{"formula": "CsGdCl₄", "sg": "P1̄, No. 2", "xc": "HSE06", "calculated Eg [eV]": 5.88}
{"formula": "PdTiTe₂", "sg": "P2₁/c, No. 14", "xc": "r2SCAN+rVV10", "N_4d(EF) of Pd in states/(eV·Pd atom)": 0.051, "N_3d(EF) of Ti in states/(eV·Ti atom)": 0.27, "N_5s(EF) of Te in states/(eV·Te atom)": 0.001, "N_5p(EF) of Te in states/(eV·Te atom)": 0.040}
{"formula": "CoPO3F·3H2O", "sg": "P-1", "xc": "r2SCAN+U+rVV10", "elastic stiffness constant C45 [GPa]": 0.6, "elastic stiffness constant C46 [GPa]": -4.4, "elastic stiffness constant C56 [GPa]": -6.8}
{"formula": "Sr₂Ag₃ZnGe₄", "sg": "P4̄m2, No. 115", "xc": "r²SCAN", "ωp [eV]": 4.73, "RMS Fermi velocity [×10⁵ m/s]": 7.41, "ρ0λ product [×10⁻¹⁶ Ω m²]": 16.8, "lowest free-carrier plasma energy [eV]": 3.35, "largest intraband plasma frequency [eV]": 5.28, "best-axis ρλ [×10⁻¹⁶ Ω m²]": 13.5}